Computed values

We ran LAK on r²SCAN geometries on an O atom (bonded to 2 Ga and 1 Zn; 3.24 Å from the defect) at an O vacancy holding one H (charge -1; as H on metal; the missing O was bonded to 1 In, 1 Ga and 2 Zn; nearest metals Ga at 1.7 Å, Zn at 1.9 Å, In at 2.4 Å, Zn at 2.5 Å and Ga at 3.5 Å) in amorphous InGaZnO4 generated with a cooling rate of 3 K/ps (remark: such values missed their lab check; a learned potential made the glass; it may ionize in a larger cell; metals trap two of the electrons, and in HSE06 such forms are almost never as stable as charge +1) and found that its quadrupole coupling C_Q of ¹⁷O is 4.04 MHz.